orthorhombic ordered Zr1.5Ti2.5AuAg (space group Imm2, no. 44) by TM (remark: doubtful: it includes the strain energy of another functional's geometry) -> formation energy referenced to the P4/mmm phases of Zr4AuAg and Ti4AuAg 30.4 meV/atom